1. HfCl4(ads) on clean Nb(110), 0.81 intact molecules per nm²: vdW-DF2 (remark: the same calculation in r2SCAN+rVV10 missed its lab check; partly dissociated, with a bond stretched by over 18%; at best metastable, as a reacted form is lower in r2SCAN+rVV10) adsorption energy (negative if bound) -1.83 eV
2. benzotriazole adsorbed on amorphous SiO2 with 4.1 OH per nm², coverage 0.69 per nm², intact: HSE06-D3//r2SCAN+rVV10 (remark: the same calculation in r2SCAN+rVV10 missed its lab check; one small patch, and a learned potential made the glass; the surface is metastable, as it has a lower form) adsorption energy (negative if bound) -1.55 eV
3. Al(CH3)2Cl adsorbed on Al-terminated γ-TiAl(110) precovered with 8.8 Cl per nm², periodic surface cell of 1.37 square nanometres: RPBE//rev-vdW-DF2 (remark: the same calculation in rev-vdW-DF2 missed its lab check on clean surfaces; the surface itself rearranges; the layer rearranges into a lower form than its reference; an adsorbed state may be short-lived; the search may have missed a lower arrangement of the layer; may include a further rebuilding of the surface; the layer is metastable) adsorption energy (negative if bound) 0.21 eV
4. CHF3 adsorbed on clean Ge(100)-(2×2), primitive cell, buckled dimers, 0.78 intact molecules per nm²: rev-vdW-DF2//r2SCAN+rVV10 (remark: the same calculation in r2SCAN+rVV10 missed its lab check) adsorption energy (negative if bound) -0.19 eV
5. SiH4(ads) on bare α-phase Al2O3(0001), 0.73 intact molecules per nm²: rev-vdW-DF2//r2SCAN+rVV10 (remark: not checked against measurements; at best metastable, as a reacted form is lower in r2SCAN+rVV10) adsorption energy (negative if bound) -0.48 eV
6. adsorption of SiH4 on InP(100)-(2×2) with P–P dimers, each bonded to one H, 0.72 intact molecules per nm²: rev-vdW-DF2//r2SCAN+rVV10 (remark: not checked against measurements) adsorption energy (negative if bound) -0.26 eV
7. CH4 on a-Si3N4 with 4.3 NH2 and 4.3 NH per nm², 0.86 intact molecules per nm²: rev-vdW-DF2//r2SCAN+rVV10 (remark: not checked against measurements; one small patch, and a learned potential made the glass; the surface is metastable, as it has a lower form) adsorption energy (negative if bound) -0.18 eV
8. atomic H adsorbed on diamond(111), with one H on each top C atom, coverage 1.14 per nm²: HSE06-D3//r2SCAN+rVV10 (remark: not checked against measurements) adsorption energy (negative if bound) 0.01 eV, adsorption energy (against half a free H2 molecule) 2.28 eV
9. Ti(OMe)4 adsorbed on Si(100)-(2×1), with one H on each dimer atom, 0.85 intact molecules per nm²: r2SCAN+rVV10 (remark: not checked against measurements; counts from the monomer, though the vapour can be largely dimers) adsorption energy (negative if bound) -0.53 eV
10. SiH2I2/TiN(100), clean surface, 0.86 intact molecules per nm²: r2SCAN+rVV10 (remark: this method missed its lab check; partly dissociated, with a bond stretched by over 18%) adsorption energy (negative if bound) -2.58 eV
11. OH adsorbed at the bare (101) facet of anatase-phase TiO2, 0.86 intact molecules per nm²: RPBE-D3//r2SCAN+rVV10 (remark: not checked against measurements) adsorption energy (negative if bound) -0.76 eV
12. NO/NiAl(110), clean surface, 1.08 intact molecules per nm²: r2SCAN+rVV10 (remark: this method missed its lab check) adsorption energy (negative if bound) -2.05 eV
13. CH3CH2CH3* on Mo(110): RPBE//rev-vdW-DF2 (remark: the same calculation in rev-vdW-DF2 missed its lab check) adsorption energy (negative if bound) 0.26 eV, formation energy (against CH4(g) and H2(g)) 1.87 eV
14. SiH4 adsorbed on Si/Ti-terminated Ti5Si3(0001): optB88-vdW//rev-vdW-DF2 (remark: the same calculation in rev-vdW-DF2 missed its lab check; the program warned about an electronic state) adsorption energy (negative if bound) -2.27 eV
15. Ti(OiPr)4 adsorbed on amorphous HfO2 with 6.7 OH per nm², 0.42 intact molecules per nm²: RPBE-D3//r2SCAN+rVV10 (remark: not checked against measurements; one small patch, and a learned potential made the glass) adsorption energy (negative if bound) -1.88 eV
16. Cu(hfac)2 adsorbed on Al-terminated θ-CuAl2(001) precovered with 21.9 Cu per nm², 1.83 nm² cell, hfac: hexafluoroacetylacetonate: rev-vdW-DF2 (remark: this method missed its lab check on clean surfaces; the surface itself rearranges; the layer rearranges into a lower form than its reference; it may split as it lands; the layer is metastable) adsorption energy (negative if bound) -3.24 eV, change in adsorption energy from the clean surface (positive if weaker) 2.92 eV
17. clean monoclinic ZrO2(-111) substrate after CH2F2 adsorption, 0.75 intact molecules per nm²: rev-vdW-DF2//r2SCAN+rVV10 (remark: not checked against measurements) adsorption energy (negative if bound) -0.64 eV
18. H2Se(ads) on clean Cu(111), 1.14 intact molecules per nm²: RPBE (remark: the same calculation in r2SCAN+rVV10 missed its lab check) adsorption energy (negative if bound) -0.08 eV
19. C2H6 adsorbed on monolayer MoS2 (freestanding), 0.72 intact molecules per nm²: r2SCAN+rVV10 (remark: not checked against measurements) adsorption energy (negative if bound) -0.19 eV
20. CH3NCH2(ads) on NiSi(111) with Ni/Si termination: RPBE//rev-vdW-DF2 (remark: the same calculation in rev-vdW-DF2 missed its lab check) adsorption energy (negative if bound) -1.48 eV, formation energy (against CH4(g), NH3(g) and H2(g)) 1.84 eV
21. acetic acid adsorbed on 4H-SiC(0001), with one H on each top Si atom, 1.02 intact molecules per nm²: RPBE-D3//r2SCAN+rVV10 (remark: not checked against measurements) adsorption energy (negative if bound) -0.23 eV
22. CO adsorbed on Rh(211) already carrying 15.0 O adatoms per square nanometre, periodic surface cell of 1.07 square nanometres: RPBE//rev-vdW-DF2 (remark: the same calculation in rev-vdW-DF2 missed its lab check on clean surfaces; an adsorbed state may be short-lived; the search may have missed a lower arrangement of the layer) adsorption energy (negative if bound) -0.43 eV, change in adsorption energy from the clean surface (positive if weaker) 1.32 eV
23. Hf(NMe2)4 adsorbed on bare Ta(110), coverage 0.81 per nm², intact: vdW-DF2 (remark: the same calculation in r2SCAN+rVV10 missed its lab check) adsorption energy (negative if bound) -1.67 eV
24. Ti(C6H6)2 adsorbate on the silicon-terminated (111) face of C54-structured TiSi2 already covered by 15.4 additional silicon atoms per square nanometer, periodic surface cell of 1.82 square nanometres: rev-vdW-DF2 (remark: this method missed its lab check on clean surfaces; the surface itself rearranges; the layer is metastable) adsorption energy (negative if bound) -1.54 eV, change in adsorption energy from the clean surface (positive if weaker) -0.49 eV